DFT results

formula, symmetry, theory, plasma frequency [eV], rms Fermi velocity [×10⁵ m/s], resistivity times mean free path [×10⁻¹⁶ Ω m²], lowest plasma frequency [eV], highest plasma frequency [eV], resistivity times mean free path along best axis [×10⁻¹⁶ Ω m²]
Cu2SrBSe4, I-42m, r2SCAN meta-GGA, 2.18, 2.52, 29.4, 2.05, 2.23, 27.7